Calculated properties

Crystal  Symmetry  Functional  Effective mass of electrons [mₑ]
Cd1 Pb1 S1 Se1  R3m  LDA  0.52
Al1 B2 Ga1 N4  Cm  TM  0.74
Sn2Ge2STe3  R3m  LDA  0.34
Cs2NaInBr2Cl4  I4/mmm  LDA  0.36